First-principles data

compound	system	functional	remark	result
amorphous InGaZnO_x (In/Ga/Zn molar ratio 2/3/1)	Ga atom (bonded to 4 O; 2.70 Å from the defect) at interstitial H (charge -1; as a hydroxyl; nearest metals Zn at 2.4 Å, In at 2.5 Å, In at 2.5 Å, Ga at 2.7 Å and Ga at 2.7 Å)	r2SCAN meta-GGA	not checked against measurements; a learned potential made the glass; metals trap two of the electrons, and in HSE06 such forms are almost never as stable as charge +1; without the cell's charged background, about 0.2 eV higher per unit of positive charge; with the core hole its sign may differ	initial-state chemical shift of the Ga 1s binding energy from its mean in the defect-free film -0.26 eV; Ga 1s binding energy shift without final-state effects, relative to the same atom in the absence of the defect -0.18 eV
amorphous indium-zinc oxide (1:3 In:Zn)	O atom (bonded to 1 In and 3 Zn at 1.95 to 2.14 Å), quenched sample no. 7, free of defects	r2SCAN meta-GGA	such values missed their lab check; a learned potential made the glass	¹⁷O QCC (C_Q) 1.70 MHz; electric field gradient asymmetry parameter 0.75